Computed values

| formula | space group | system | functional | remark | transverse Lorentz-force magnetoresistance Δρ/ρ (mean over three axes, B × MFP = 100 T nm) [%] | transverse Lorentz-force magnetoresistance Δρ/ρ (mean over three axes, B × MFP = 1000 T nm) [%] | longitudinal orbital magnetoresistance Δρ/ρ at Bℓ = 100 T nm, averaged over three axes [%] | longitudinal orbital magnetoresistance Δρ/ρ at Bℓ = 1000 T nm, averaged over three axes [%] |
|---|---|---|---|---|---|---|---|---|
| GaNb4S8 | F-43m | r2SCAN structure | LAK + Boltzmann transport with a constant mean free path | not checked against measurements | 0.82 | 30 | 0.14 | 1.9 |
| orthorhombic Ge1 Ir1 Ti1 | Pnma | after r2SCAN structural relaxation, unit cell with b < a < c | HSE06 + Boltzmann transport with a constant mean free path | not checked against measurements | 0.87 | 32 | 0.65 | 18 |
| cubic La3 Se4 | I-43d | after r2SCAN structural relaxation | PBEsol + Boltzmann transport with a constant mean free path | not checked against measurements; without dispersion, so weakly bound layers or chains may lie too far apart | 0.90 | 23 | 0.49 | 10 |
| Nb3B4 | Immm | r2SCAN structure, axes a < b < c | LAK + Boltzmann transport with a constant mean free path | not checked against measurements | 1.8 | 39 | 0.99 | 19 |
| tetragonal Ba1 Pd1 Sn3 | I4mm | after r2SCAN structural relaxation | r2SCAN + Boltzmann transport with a constant mean free path | not checked against measurements | 2.2 | 53 | 1.3 | 21 |
| orthorhombic Ge8 Ni5 Sc9 | Immm | r2SCAN-relaxed structure, a < b < c | HSE06 + Boltzmann transport with a constant mean free path | not checked against measurements | 2.9 | 75 | 1.2 | 24 |
| rhombohedral Al4 C6 Zr3 | R-3m | after r2SCAN structural relaxation | r2SCAN+SOC + Boltzmann transport with a constant mean free path | not checked against measurements | 2.7 | 90 | 1.4 | 32 |
| A15 V3Sb | Pm-3n | after r2SCAN structural relaxation | HSE06 + Boltzmann transport with a constant mean free path | not checked against measurements; this method found a gap on its coarse mesh, which may be false | 8.7 | 160 | 2.6 | 22 |